First-principles data

orthorhombic TiCoRhSi (Cmme), 1 + 1 superlattice; DFT-PBEsol; mean Co–neighbor distance (12 nearest neighbors) 2.588 Å
CoIrPt2Cu2 (Cm), 2 + 2 superlattice; DFT-PBEsol; mean Co–neighbor distance (12 nearest neighbors) 2.608 Å; mean Ir–neighbor distance (12 nearest neighbors) 2.659 Å
orthorhombic Co3Ni3Cu2 (Pmm2), 1 + 1 superlattice; DFT-PBEsol; mean Co–neighbor distance (12 nearest neighbors) 2.465 Å
monoclinic TiCoNiAl2 (Pm), 1 + 1 superlattice; DFT-PBEsol; mean Co–neighbor distance (12 nearest neighbors) 2.614 Å; mean Ni–neighbor distance (12 nearest neighbors) 2.617 Å
monoclinic CoPtCu (C2/m); DFT-PBEsol; mean Co–neighbor distance (12 nearest neighbors) 2.574 Å